Relaxed structures from a DFT study of these cases:
- C on Ga's site with added H near the interface of Si3N4 on the polar faces of GaN
- C on Ga's site near the interface of Si3N4 on the polar faces of GaN

They can include metastable forms and reference structures, such as a clean host or a free molecule. Learned potentials proposed many of the starting structures, and made any amorphous part.

A periodic cell (CGa74H22N146Si50, charge +2), relaxed in r2SCAN:
293
Lattice="11.4786 0 0 -0.4415 11.4701 0 -0.2932 -0.2245 23.9293" pbc="T T T"
H 7.255 10.305 0.028
N 10.158 1.235 0.451
N 0.032 6.635 0.545
N 9.184 4.41 0.691
N 6.993 1.971 0.818
N 3.84 2.718 0.847
N 0.762 3.572 0.843
N 6.131 4.987 0.773
N 2.168 8.863 0.849
N 10.539 9.642 0.799
N 4.307 11.089 0.785
N 1.686 0.438 0.861
N 3.057 5.782 0.888
N 8.306 7.361 0.938
N 5.265 8.082 0.915
N 7.419 10.406 1.019
Ga 8.739 2.506 1.255
Ga 9.231 10.979 1.325
Ga 0.402 1.686 1.364
Ga 5.691 3.179 1.416
Ga 10.95 4.882 1.423
Ga 4.753 6.267 1.43
Ga 1.781 7.035 1.374
Ga 10.136 7.845 1.354
Ga 0.842 10.188 1.399
Ga 6.531 0.275 1.453
Ga 3.378 0.904 1.458
Ga 2.582 4.089 1.473
Ga 7.846 5.566 1.467
Ga 3.918 9.342 1.509
Ga 7 8.62 1.571
N 8.795 2.517 3.285
N 10.104 7.857 3.328
N 9.217 10.947 3.313
N 6.535 0.2 3.416
N 3.477 0.957 3.416
N 0.354 1.754 3.35
N 5.653 3.273 3.384
N 2.566 4.014 3.425
N 10.963 4.845 3.352
N 7.873 5.56 3.396
N 4.812 6.327 3.412
N 1.687 7.1 3.37
N 3.908 9.369 3.436
N 0.817 10.132 3.381
N 7.003 8.62 3.482
Ga 1.682 0.463 3.986
Ga 10.09 1.248 3.993
Ga 7.011 2.003 3.956
Ga 3.899 2.745 4.029
Ga 0.797 3.522 4.004
Ga 9.208 4.279 3.991
Ga 6.102 5.04 4.031
Ga 3.018 5.82 3.992
Ga -0.055 6.612 4.025
Ga 8.351 7.344 4.026
Ga 2.119 8.868 4.038
Ga 10.531 9.659 3.978
Ga 7.456 10.433 4.019
Ga 5.233 8.094 4.076
Ga 4.344 11.166 4.062
N 7.002 1.994 5.94
N 1.687 0.475 5.971
N 10.09 1.237 5.968
N 3.898 2.76 5.988
N 0.798 3.533 5.976
N 9.208 4.292 5.961
N 6.114 5.049 5.988
N 3.006 5.829 5.978
N -0.078 6.598 5.99
N 8.347 7.356 5.984
N 5.237 8.109 6.027
N 2.124 8.881 6.005
N 10.53 9.667 5.95
N 7.455 10.415 5.989
N 4.34 11.168 6.015
Ga 6.558 0.216 6.598
Ga 3.446 0.981 6.617
Ga 0.377 1.747 6.619
Ga 8.755 2.501 6.58
Ga 5.671 3.253 6.588
Ga 2.572 4.038 6.597
Ga 10.97 4.808 6.606
Ga 7.881 5.571 6.58
Ga 4.774 6.312 6.605
Ga 1.688 7.098 6.624
Ga 10.103 7.906 6.597
Ga 7.016 8.628 6.608
Ga 3.894 9.381 6.618
Ga 0.808 10.174 6.624
Ga 9.218 10.928 6.614
N 8.746 2.505 8.542
N 7.88 5.595 8.55
N 6.551 0.192 8.574
N 3.454 0.986 8.581
N 0.386 1.752 8.605
N 5.667 3.252 8.55
N 2.57 4.039 8.566
N 10.97 4.825 8.597
N 4.764 6.302 8.567
N 1.65 7.101 8.614
N 10.111 7.964 8.572
N 7.035 8.61 8.601
N 3.893 9.358 8.57
N 0.817 10.181 8.615
N 9.221 10.932 8.589
Ga 9.181 4.29 9.129
Ga 6.11 5.032 9.146
Ga 5.239 8.087 9.142
Ga 10.085 1.253 9.19
Ga 6.982 1.983 9.181
Ga 3.896 2.772 9.208
Ga 0.831 3.534 9.227
Ga 2.984 5.817 9.201
Ga -0.138 6.639 9.172
Ga 8.4 7.354 9.152
Ga 2.126 8.887 9.223
Ga 7.459 10.414 9.194
Ga 4.316 11.151 9.17
Ga 1.718 0.479 9.279
Ga 10.554 9.727 9.304
N 10.064 1.292 11.133
N 9.156 4.313 11.066
N 6.109 5.006 11.109
N 5.303 8.041 11.083
N 4.272 11.094 11.112
N 6.972 1.954 11.158
N 3.889 2.798 11.17
N 0.824 3.559 11.232
N 2.922 5.847 11.155
N 11.064 6.741 11.217
N 8.669 7.312 11.185
N 2.132 8.855 11.187
N 7.469 10.39 11.175
N 1.751 0.49 11.271
N 10.617 9.963 11.377
Ga 6.469 0.146 11.714
Ga 8.738 2.541 11.708
Ga 10.904 4.758 11.685
Ga 4.751 6.269 11.709
Ga 7.047 8.608 11.72
Ga 3.953 9.283 11.746
Ga 5.654 3.215 11.788
Ga 7.818 5.509 11.766
Ga 1.619 7.117 11.831
H 10.365 9.07 11.78
Ga 3.518 1.004 11.86
Ga 0.355 1.729 11.855
Ga 2.592 4.075 11.936
C 9.903 7.234 11.851
Ga 9.11 11.103 11.923
Ga 1.008 10.196 12.046
N 9.931 7.531 13.201
H 3.823 1.146 13.449
H 0.198 1.529 13.388
N 6.098 -0.024 13.54
N 8.934 2.92 13.558
N 10.791 5.116 13.595
N 4.983 6.087 13.594
N 6.956 8.229 13.557
N 8.039 5.7 13.667
N 1.399 7.126 13.726
N 4.056 8.674 13.732
N 2.934 4.264 13.799
N 9.025 -0.012 13.943
N 5.57 3.131 13.857
H -0.038 4.431 14.043
N 1.576 9.808 13.959
H 6.538 3.373 14.101
Si 9.128 4.513 14.125
Si 8.321 7.349 14.094
H 4.268 9.61 14.117
Si -0.174 6.725 14.209
Si 5.462 7.587 14.194
Si 4.541 4.629 14.359
H 0.457 2.611 14.48
Si 2.395 8.337 14.492
H 9.324 10.966 14.501
Si 5.559 1.309 14.563
Si 6.948 11.182 14.619
Si 8.821 1.7 14.736
N 0.546 3.373 15.157
N 7.234 1.367 15.27
Si 2.172 3.88 15.274
Si 0.908 10.59 15.258
N 1.52 0.795 15.498
N 8.526 7.901 15.739
N 10.68 10.616 15.662
N 3.371 2.719 15.839
N 9.197 4.289 15.779
N 4.645 0.43 15.895
N 10.094 1.808 15.914
N -0.413 6.786 15.932
N 5.717 7.631 15.891
N 6.59 10.16 15.903
N 4.703 4.819 16.08
Si 10.617 3.424 16.198
N 2.82 8.023 16.155
Si -0.103 0.778 16.283
Si 3.018 1.161 16.287
H 9.038 5.073 16.401
N 1.947 5.25 16.373
Si 7.061 8.588 16.408
Si 9.807 7.583 16.863
Si 4.394 7.906 16.9
N 1.302 10.005 16.885
Si 5.273 10.85 16.918
Si 4.535 3.328 16.984
H 6.421 2.05 17.061
Si 0.497 5.739 17.134
Si 3.439 5.381 17.198
Si -0.351 10.178 17.295
N 4.26 9.553 17.519
N 11.082 4.206 17.61
Si 2.524 9.15 17.608
N 5.69 2.343 17.713
H 6.81 6.016 17.816
N 2.586 1.342 17.927
N 10.295 8.899 17.911
N -0.136 0.294 17.994
N 9.389 6.422 18.036
N 4.066 6.683 18.09
N 7.118 8.747 18.12
N 6.853 0.103 18.157
N 3.481 3.988 18.186
H 2.06 0.595 18.355
N 0.597 6.752 18.544
H 8.729 2.133 18.705
Si 7.925 5.972 18.776
Si 2.668 2.719 18.943
Si 7.38 10.348 18.865
N 9.663 2.194 19.104
Si 10.069 3.874 19.061
Si 5.912 1.262 19.151
N 8.364 4.415 19.33
Si 10.562 6.504 19.34
N 2.111 8.836 19.326
Si 10.372 0.67 19.421
N 8.985 10.66 19.485
Si 10.107 9.281 19.63
Si 6.508 8.109 19.703
Si 4.279 6.262 19.823
N 4.979 -0.078 19.944
Si 1.598 7.258 19.928
N 1.294 3.017 19.967
N 3.82 2.287 20.116
N 10.937 4.981 20.06
N 5.426 4.888 20.158
N 7.503 6.843 20.225
N 2.558 5.849 20.25
N 9.891 7.753 20.287
N 4.899 7.911 20.253
N 6.646 9.737 20.297
N 6.409 2.464 20.363
Si 7.119 4.032 20.438
N 2.144 0.309 20.509
Si 1.127 4.646 20.614
N -0.028 9.877 20.571
Si 1.721 10.054 20.581
Si 3.779 0.727 20.799
Si 4.901 3.354 20.759
Si 4.784 9.723 20.798
N 10.991 0.922 21.136
Si 1.131 1.587 21.063
H -0.391 10.686 21.094
N 0.698 7.359 21.541
Si 8.697 7.355 21.46
H 0.157 8.223 21.502
N 3.142 9.867 21.67
Si 7.265 10.08 21.907
N 8.368 0.271 22.141
N 7.364 4.299 22.175
N 0.774 4.825 22.321
N 8.211 8.731 22.305
N 4.521 3.628 22.416
N 9.55 6.019 22.357
N 5.536 10.134 22.394
H 7.562 0.811 22.481
N 4.081 0.93 22.476
Si 9.803 1.251 22.503
N 1.676 2.294 22.544
N 10.122 3.028 22.521
H 5.492 6.117 22.565
Si -0.162 6.234 22.646
Si 8.97 4.391 22.84
Si 5.786 4.721 22.95
Si 0.382 3.348 23.048
Si 4.058 10.817 22.96
Si 3.432 2.399 23.053
H 10.181 9.403 23.707
H 5.009 7.911 23.824
H 1.935 8.64 23.756
H 7.958 7.29 23.856

A periodic cell (CGa74H22N146Si50, charge +2), relaxed in r2SCAN:
293
Lattice="11.4786 0 0 -0.4415 11.4701 0 -0.2932 -0.2245 23.9293" pbc="T T T"
H 7.254 10.3 0.028
N 10.159 1.234 0.451
N 0.033 6.633 0.545
N 9.184 4.408 0.692
N 6.994 1.969 0.818
N 3.84 2.716 0.847
N 0.763 3.571 0.843
N 6.132 4.984 0.774
N 2.17 8.86 0.847
N 10.541 9.64 0.798
N 4.307 11.088 0.786
N 1.688 0.437 0.857
N 3.059 5.78 0.886
N 8.306 7.358 0.939
N 5.266 8.08 0.916
N 7.42 10.404 1.019
Ga 8.74 2.504 1.259
Ga 9.233 10.976 1.325
Ga 0.404 1.684 1.366
Ga 5.692 3.176 1.419
Ga 10.951 4.879 1.426
Ga 4.754 6.264 1.432
Ga 1.783 7.034 1.374
Ga 10.137 7.843 1.355
Ga 0.845 10.187 1.398
Ga 6.532 0.272 1.455
Ga 3.377 0.903 1.462
Ga 2.583 4.088 1.476
Ga 7.847 5.563 1.47
Ga 3.919 9.34 1.51
Ga 7.001 8.617 1.572
N 8.798 2.515 3.287
N 10.107 7.854 3.326
N 9.22 10.945 3.309
N 6.536 0.198 3.416
N 3.478 0.954 3.417
N 0.358 1.751 3.35
N 5.655 3.27 3.386
N 2.568 4.011 3.427
N 10.966 4.841 3.354
N 7.876 5.556 3.398
N 4.815 6.323 3.413
N 1.691 7.097 3.369
N 3.91 9.367 3.436
N 0.821 10.129 3.377
N 7.006 8.617 3.482
Ga 1.684 0.458 3.991
Ga 10.094 1.243 3.996
Ga 7.013 2.001 3.959
Ga 3.901 2.741 4.033
Ga 0.8 3.518 4.008
Ga 9.212 4.276 3.996
Ga 6.105 5.037 4.036
Ga 3.02 5.817 3.995
Ga -0.051 6.61 4.025
Ga 8.354 7.342 4.026
Ga 2.121 8.866 4.039
Ga 10.534 9.657 3.977
Ga 7.46 10.431 4.019
Ga 5.235 8.091 4.075
Ga 4.345 11.163 4.064
N 7.006 1.992 5.941
N 10.535 9.664 5.941
N 1.689 0.469 5.973
N 10.095 1.232 5.968
N 3.901 2.755 5.992
N 0.803 3.528 5.979
N 9.214 4.288 5.968
N 6.12 5.045 5.995
N 3.011 5.824 5.979
N -0.071 6.595 5.986
N 8.35 7.353 5.983
N 5.239 8.105 6.025
N 2.127 8.878 6.004
N 7.459 10.413 5.986
N 4.342 11.166 6.016
Ga 6.561 0.212 6.597
Ga 3.446 0.975 6.622
Ga 0.381 1.741 6.624
Ga 8.762 2.493 6.581
Ga 5.674 3.247 6.589
Ga 2.577 4.035 6.602
Ga 10.979 4.809 6.608
Ga 7.888 5.571 6.583
Ga 4.777 6.31 6.605
Ga 1.694 7.095 6.625
Ga 10.11 7.906 6.594
Ga 7.018 8.627 6.601
Ga 3.895 9.378 6.619
Ga 0.806 10.168 6.635
Ga 9.226 10.919 6.621
N 8.755 2.496 8.544
N 6.551 0.191 8.57
N 3.451 0.98 8.588
N 0.392 1.747 8.61
N 5.67 3.246 8.555
N 2.578 4.036 8.574
N 10.985 4.828 8.601
N 7.891 5.596 8.564
N 4.77 6.299 8.569
N 1.661 7.096 8.614
N 10.121 7.961 8.553
N 7.034 8.61 8.591
N 3.899 9.354 8.571
N 0.817 10.171 8.612
N 9.229 10.917 8.584
Ga 9.201 4.279 9.111
Ga 6.112 5.028 9.133
Ga 8.414 7.377 9.133
Ga 5.244 8.086 9.141
Ga 10.093 1.231 9.195
Ga 6.989 1.976 9.18
Ga 3.897 2.762 9.212
Ga 0.838 3.527 9.23
Ga 2.992 5.815 9.208
Ga -0.131 6.653 9.171
Ga 2.127 8.887 9.222
Ga 7.465 10.416 9.183
Ga 4.319 11.149 9.167
Ga 1.712 0.46 9.291
Ga 10.559 9.711 9.381
N 10.067 1.261 11.139
N 9.186 4.299 11.06
N 6.138 5.006 11.107
N 5.309 8.038 11.089
N 4.279 11.092 11.111
N 6.98 1.95 11.159
N 3.893 2.787 11.181
N 0.828 3.566 11.239
N 2.946 5.847 11.17
N -0.4 6.777 11.224
N 8.676 7.353 11.186
N 2.139 8.85 11.183
N 7.464 10.394 11.158
N 1.741 0.464 11.29
N 10.577 9.785 11.347
Ga 7.881 5.555 11.614
Ga 6.484 0.136 11.711
Ga 8.753 2.513 11.7
Ga 10.925 4.798 11.658
Ga 4.777 6.265 11.709
Ga 7.058 8.621 11.696
Ga 3.943 9.283 11.736
Ga 5.665 3.208 11.78
Ga 1.62 7.124 11.825
C 9.947 7.373 11.84
Ga 3.509 0.977 11.851
Ga 0.351 1.713 11.854
Ga 2.598 4.073 11.933
Ga 9.187 10.982 11.858
Ga 0.882 10.116 12.003
N 9.94 7.571 13.225
H 0.188 1.567 13.392
N 6.083 -0.07 13.531
H 3.893 1.156 13.463
N 8.904 2.923 13.556
N 10.755 5.144 13.582
N 5.102 6.051 13.609
N 6.959 8.243 13.552
N 8.041 5.739 13.651
N 1.4 7.109 13.727
N 4.047 8.647 13.731
N 5.561 3.123 13.848
N 2.937 4.291 13.801
N 9.009 -0.017 13.947
H 7.065 5.546 13.926
H -0.071 4.454 14.036
N 1.56 9.79 13.96
H 6.534 3.302 14.114
Si 9.165 4.49 14.116
Si 8.379 7.485 14.086
H 4.261 9.588 14.106
Si -0.181 6.754 14.209
Si 5.462 7.604 14.2
Si 4.54 4.61 14.365
Si 5.503 1.268 14.525
H 0.44 2.632 14.457
Si 2.378 8.335 14.496
H 9.308 10.961 14.497
Si 6.936 11.176 14.612
Si 8.8 1.677 14.725
N 0.526 3.4 15.133
N 7.201 1.364 15.241
Si 2.161 3.89 15.269
Si 0.899 10.587 15.251
N 1.502 0.799 15.49
N 8.533 7.935 15.747
N 10.672 10.611 15.67
N 3.353 2.719 15.832
N 9.184 4.311 15.772
N 4.619 0.416 15.891
N 10.079 1.815 15.903
N -0.417 6.796 15.933
N 5.72 7.631 15.896
N 6.575 10.162 15.906
N 4.706 4.81 16.082
Si 10.605 3.425 16.193
N 2.816 8.022 16.159
Si -0.12 0.776 16.275
Si 2.998 1.158 16.282
H 9.068 5.109 16.387
N 1.945 5.252 16.376
Si 7.053 8.602 16.421
Si 9.816 7.601 16.874
Si 4.389 7.905 16.904
N 1.305 10.019 16.889
Si 5.261 10.852 16.918
H 6.4 2.031 17.044
Si 4.523 3.316 16.98
Si 0.494 5.743 17.133
Si 3.439 5.377 17.202
Si -0.346 10.188 17.303
N 4.258 9.549 17.525
N 11.07 4.21 17.601
Si 2.52 9.152 17.609
N 5.677 2.329 17.704
H 6.807 6.022 17.815
N 2.575 1.344 17.924
N 10.305 8.907 17.922
N -0.145 0.305 17.992
N 9.384 6.431 18.032
N 4.069 6.678 18.09
N 7.12 8.749 18.127
N 6.848 0.103 18.156
N 3.477 3.983 18.183
H 2.057 0.594 18.356
N 0.594 6.753 18.543
H 8.714 2.137 18.727
Si 7.922 5.977 18.776
Si 2.662 2.716 18.944
Si 7.377 10.352 18.869
Si 5.907 1.261 19.148
N 9.655 2.197 19.104
Si 10.062 3.876 19.059
N 8.36 4.42 19.326
Si 10.559 6.506 19.34
N 2.105 8.837 19.328
Si 10.368 0.675 19.422
N 8.982 10.663 19.488
Si 10.105 9.286 19.639
Si 6.506 8.111 19.71
Si 4.278 6.263 19.825
N 4.974 -0.078 19.944
Si 1.596 7.258 19.929
N 1.288 3.017 19.966
N 3.815 2.287 20.115
N 10.933 4.982 20.056
N 5.423 4.888 20.157
N 2.555 5.849 20.247
N 7.5 6.844 20.226
N 9.887 7.754 20.288
N 4.896 7.912 20.255
N 6.642 9.74 20.3
N 6.406 2.466 20.354
Si 7.116 4.034 20.436
N 2.14 0.31 20.508
Si 1.123 4.645 20.614
N -0.031 9.879 20.581
Si 1.718 10.054 20.585
Si 3.776 0.727 20.8
Si 4.897 3.355 20.758
Si 4.78 9.726 20.8
N 10.988 0.923 21.136
Si 1.128 1.587 21.064
H -0.392 10.69 21.102
N 0.696 7.358 21.54
Si 8.695 7.355 21.463
H 0.157 8.223 21.504
N 3.139 9.868 21.671
Si 7.262 10.082 21.91
N 8.365 0.273 22.143
N 7.363 4.298 22.173
N 0.771 4.824 22.319
N 8.208 8.733 22.304
N 4.521 3.627 22.415
N 9.548 6.019 22.356
N 5.532 10.136 22.395
H 7.561 0.813 22.488
N 4.079 0.93 22.475
Si 9.801 1.251 22.508
N 1.676 2.295 22.542
N 10.121 3.028 22.521
H 5.491 6.114 22.565
Si -0.164 6.234 22.649
Si 8.969 4.39 22.841
Si 0.381 3.348 23.049
Si 5.786 4.718 22.952
Si 4.056 10.818 22.964
Si 3.431 2.398 23.054
H 10.184 9.401 23.705
H 5.01 7.908 23.825
H 1.938 8.637 23.755
H 7.958 7.284 23.856

A periodic cell (CGa74H22N146Si50, charge +2), relaxed in r2SCAN:
293
Lattice="11.4786 0 0 -0.4415 11.4701 0 -0.2932 -0.2245 23.9293" pbc="T T T"
H 7.251 10.306 0.027
N 10.158 1.234 0.451
N 0.033 6.634 0.544
N 9.182 4.408 0.691
N 6.992 1.97 0.815
N 3.84 2.717 0.846
N 0.762 3.571 0.843
N 6.13 4.985 0.771
N 2.169 8.862 0.848
N 10.54 9.641 0.797
N 4.307 11.09 0.785
N 1.687 0.438 0.856
N 3.058 5.781 0.884
N 8.306 7.36 0.937
N 5.266 8.081 0.915
N 7.419 10.406 1.018
Ga 8.738 2.505 1.26
Ga 9.231 10.977 1.325
Ga 0.403 1.684 1.367
Ga 5.692 3.178 1.42
Ga 10.949 4.88 1.425
Ga 4.753 6.266 1.432
Ga 1.783 7.035 1.375
Ga 10.136 7.845 1.355
Ga 0.844 10.188 1.399
Ga 6.532 0.275 1.457
Ga 3.376 0.904 1.461
Ga 2.583 4.089 1.475
Ga 7.845 5.565 1.468
Ga 3.919 9.341 1.51
Ga 7.001 8.619 1.571
N 0.356 1.753 3.35
N 8.796 2.517 3.286
N 10.106 7.856 3.325
N 9.218 10.947 3.309
N 6.536 0.201 3.416
N 3.477 0.957 3.416
N 5.654 3.273 3.385
N 2.567 4.013 3.426
N 10.964 4.843 3.353
N 7.874 5.559 3.396
N 4.814 6.326 3.412
N 1.69 7.099 3.369
N 3.91 9.37 3.435
N 0.819 10.132 3.377
N 7.004 8.62 3.48
Ga 1.683 0.462 3.99
Ga 10.091 1.246 3.996
Ga 7.012 2.004 3.962
Ga 3.901 2.744 4.033
Ga 0.798 3.521 4.007
Ga 9.209 4.279 3.995
Ga 6.104 5.04 4.036
Ga 3.019 5.819 3.996
Ga -0.054 6.612 4.025
Ga 8.352 7.344 4.025
Ga 2.12 8.869 4.038
Ga 10.532 9.659 3.977
Ga 7.458 10.433 4.021
Ga 5.235 8.094 4.076
Ga 4.345 11.166 4.063
N 7.004 1.997 5.943
N 10.531 9.667 5.941
N 1.687 0.474 5.971
N 10.091 1.236 5.967
N 3.901 2.759 5.991
N 0.799 3.532 5.977
N 9.21 4.293 5.965
N 6.119 5.049 5.993
N 3.01 5.828 5.98
N -0.074 6.598 5.987
N 8.348 7.356 5.98
N 5.24 8.109 6.026
N 2.126 8.882 6.003
N 7.456 10.416 5.986
N 4.341 11.171 6.015
Ga 6.561 0.217 6.598
Ga 3.444 0.98 6.62
Ga 0.376 1.745 6.622
Ga 8.759 2.5 6.585
Ga 5.673 3.254 6.594
Ga 2.573 4.036 6.598
Ga 10.973 4.81 6.608
Ga 7.886 5.575 6.587
Ga 4.778 6.313 6.607
Ga 1.692 7.099 6.621
Ga 10.105 7.909 6.596
Ga 7.02 8.628 6.607
Ga 3.897 9.383 6.616
Ga 0.803 10.172 6.629
Ga 9.222 10.924 6.62
N 8.751 2.506 8.546
N 6.55 0.199 8.57
N 3.449 0.987 8.586
N 0.386 1.751 8.606
N 5.668 3.257 8.56
N 2.571 4.036 8.569
N 10.975 4.83 8.601
N 7.887 5.604 8.56
N 4.771 6.304 8.571
N 1.66 7.102 8.615
N 10.116 7.963 8.553
N 7.038 8.61 8.597
N 3.901 9.361 8.568
N 0.814 10.176 8.606
N 9.223 10.924 8.581
Ga 9.186 4.291 9.131
Ga 5.247 8.092 9.142
Ga 10.085 1.238 9.195
Ga 6.987 1.985 9.184
Ga 3.895 2.768 9.211
Ga 0.829 3.53 9.227
Ga 6.119 5.038 9.152
Ga 2.992 5.813 9.191
Ga -0.137 6.652 9.159
Ga 8.415 7.37 9.16
Ga 2.129 8.898 9.204
Ga 7.462 10.418 9.186
Ga 4.319 11.158 9.165
Ga 1.708 0.468 9.283
Ga 10.55 9.715 9.371
N 10.059 1.267 11.137
N 9.165 4.315 11.069
N 6.126 5.023 11.119
N 5.31 8.05 11.087
N 4.278 11.104 11.108
N 6.974 1.963 11.163
N 3.887 2.793 11.182
N 0.817 3.564 11.235
N 2.927 5.844 11.156
N -0.378 6.78 11.224
N 8.7 7.358 11.203
N 2.141 8.866 11.181
N 7.458 10.399 11.16
N 1.737 0.468 11.28
N 10.569 9.799 11.332
Ga 6.482 0.15 11.71
Ga 8.751 2.527 11.709
Ga 10.906 4.793 11.667
Ga 4.763 6.282 11.701
Ga 1.602 7.135 11.723
Ga 7.071 8.621 11.711
Ga 3.956 9.298 11.729
Ga 0.341 1.714 11.849
Ga 5.661 3.226 11.783
Ga 7.854 5.546 11.752
C 9.96 7.383 11.849
Ga 3.501 0.982 11.856
Ga 2.587 4.062 11.917
Ga 9.179 10.99 11.856
Ga 0.862 10.128 11.966
N 9.98 7.59 13.232
H 0.2 1.558 13.389
N 6.085 -0.038 13.534
H 3.832 1.144 13.452
N 8.936 2.926 13.559
N 10.808 5.126 13.597
N 4.963 6.115 13.598
N 6.973 8.246 13.556
N 8.064 5.728 13.661
N 1.5 7.006 13.74
N 4.076 8.707 13.736
N 2.882 4.363 13.816
N 9.013 -0.013 13.942
N 5.54 3.149 13.853
H 1.999 6.092 13.898
H -0.034 4.43 14.045
N 1.472 9.686 13.964
H 6.505 3.391 14.108
Si 9.124 4.518 14.12
Si 8.349 7.378 14.089
H 4.31 9.652 14.093
Si -0.232 6.734 14.217
Si 5.483 7.607 14.193
Si 4.533 4.653 14.36
Si 5.544 1.299 14.546
H 0.443 2.605 14.47
Si 2.451 8.377 14.514
H 9.303 10.955 14.492
Si 6.943 11.181 14.608
Si 8.817 1.687 14.721
N 7.218 1.374 15.25
N 0.537 3.358 15.161
Si 2.159 3.862 15.291
Si 0.876 10.544 15.258
N 1.518 0.755 15.477
N 8.533 7.915 15.745
N 10.662 10.6 15.683
N 3.359 2.707 15.815
N 9.2 4.3 15.776
N 4.635 0.421 15.888
N 10.083 1.8 15.914
N -0.408 6.806 15.933
N 5.726 7.632 15.893
N 6.583 10.165 15.901
N 4.689 4.818 16.079
Si 10.604 3.415 16.199
N 2.834 8.013 16.157
Si -0.112 0.766 16.275
Si 3.008 1.143 16.27
H 9.044 5.084 16.398
N 1.937 5.254 16.367
Si 7.066 8.598 16.409
Si 9.804 7.599 16.874
Si 4.409 7.905 16.908
N 1.298 9.987 16.893
Si 5.272 10.852 16.915
H 6.411 2.049 17.049
Si 4.522 3.32 16.971
Si 0.487 5.734 17.142
Si 3.433 5.381 17.201
Si -0.351 10.18 17.315
N 4.26 9.552 17.521
N 11.077 4.205 17.606
Si 2.527 9.147 17.621
N 5.676 2.338 17.701
H 6.813 6.019 17.81
N 2.574 1.342 17.91
N 10.298 8.9 17.929
N -0.133 0.3 17.998
N 9.392 6.425 18.036
N 4.064 6.68 18.092
N 7.12 8.752 18.121
N 6.849 0.107 18.156
N 3.465 3.979 18.171
H 2.049 0.594 18.34
N 0.598 6.751 18.545
H 8.721 2.133 18.724
Si 7.926 5.974 18.773
Si 2.662 2.71 18.938
Si 7.378 10.353 18.867
Si 5.902 1.263 19.146
N 9.661 2.195 19.105
Si 10.065 3.874 19.062
N 8.363 4.417 19.327
Si 10.562 6.505 19.345
N 2.111 8.833 19.334
Si 10.372 0.673 19.424
N 8.984 10.663 19.488
Si 10.103 9.283 19.644
Si 6.51 8.112 19.704
Si 4.281 6.262 19.827
N 4.975 -0.082 19.941
Si 1.599 7.254 19.934
N 1.294 3.013 19.966
N 3.826 2.28 20.099
N 10.938 4.98 20.058
N 5.423 4.886 20.151
N 2.558 5.846 20.249
N 7.502 6.843 20.222
N 9.89 7.751 20.294
N 4.9 7.911 20.252
N 6.645 9.74 20.298
N 6.408 2.465 20.353
Si 7.118 4.032 20.436
N 2.142 0.309 20.505
Si 1.127 4.641 20.616
N -0.029 9.876 20.582
Si 1.72 10.053 20.588
Si 3.778 0.724 20.797
Si 4.899 3.352 20.753
Si 4.783 9.725 20.799
N 10.99 0.92 21.138
Si 1.13 1.584 21.065
H -0.389 10.689 21.102
N 0.699 7.355 21.542
Si 8.694 7.351 21.464
H 0.161 8.221 21.506
N 3.141 9.867 21.672
Si 7.263 10.081 21.909
N 8.367 0.271 22.144
N 7.362 4.298 22.172
N 0.773 4.822 22.32
N 8.207 8.73 22.303
N 4.518 3.626 22.41
N 9.549 6.015 22.356
N 5.534 10.136 22.393
H 7.563 0.808 22.493
N 4.081 0.931 22.472
Si 9.802 1.25 22.509
N 1.677 2.293 22.543
N 10.121 3.026 22.52
H 5.487 6.112 22.56
Si -0.163 6.231 22.65
Si 8.968 4.388 22.842
Si 0.381 3.346 23.05
Si 5.783 4.718 22.95
Si 4.057 10.819 22.963
Si 3.431 2.398 23.054
H 10.184 9.403 23.705
H 5.011 7.909 23.824
H 1.938 8.639 23.756
H 7.957 7.287 23.855
